Simulation summary

With optB88-vdW, we obtain for a neutral Ga interstitial in CuInGa4Se8 (space group P-42m) (28-atom cell, from the pure elements) (remark: doubtful: it includes the strain energy of another functional's geometry) a formation energy of 2.36 eV. Calculations on a neutral vacant La site (Va$_\text{La}$) (site 1 of 2) in monoclinic Ca$_{3}$La$_{3}$Pd$_{4}$ (space group C2, monoclinic) (30-atom cell, from the pure elements) with optB88-vdW (remark: doubtful: it includes the strain energy of another functional's geometry) yield a formation energy of 2.36 eV. Calculations on a neutral vacant Ga site (Va$_\text{Ga}$) in monoclinic Ag$_{2}$Ga$_{2}$STe$_{3}$ (space group C2, monoclinic) (32-atom cell, from the pure elements) with hybrid DFT (HSE06) (remark: doubtful: it includes the strain energy of another functional's geometry) yield a formation energy of 3.82 eV. Calculations on a neutral Ga-on-Sc antisite defect (Ga$_\text{Sc}$) in rhombohedral Sc$_{2}$In$_{2}$GaN$_{5}$ (space group R$\bar{3}$m, rhombohedral) (30-atom cell, from the pure elements) with DFT-PBEsol yield a formation energy of 4.02 eV. With PET-OMAD-S (machine-learned potential), we obtain for a neutral vacant Nb site (Va$_\text{Nb}$) (site 3 of 3) in tetragonal Nb$_{5}$Pt$_{4}$Cu (space group P4/mmm, tetragonal) (40-atom cell, from the pure elements) a formation energy of 2.12 eV. With MS0, we obtain for a Sn_i[0] center in CaSnN2 (space group I-42d, #122) (32-atom cell, from the pure elements) (remark: doubtful: it includes the strain energy of another functional's geometry) a formation energy of 5.55 eV. Calculations on a neutral vacant In site (Va$_\text{In}$) in tetragonal Zr$_{2}$Pd$_{2}$Ag$_{2}$InAl (space group P$\bar{4}$m2, tetragonal) (32-atom cell, from the pure elements) with DFT-PBEsol yield a formation energy of 2.83 eV. With DFT (LDA), we obtain for a neutral vacant Ge site (Va$_\text{Ge}$) (site 1 of 2) in tetragonal GeSi$_{3}$ (space group P$\bar{4}$m2, tetragonal) (48-atom cell, Si-rich) (remark: doubtful: it includes the strain energy of another functional's geometry) a formation energy of 2.99 eV.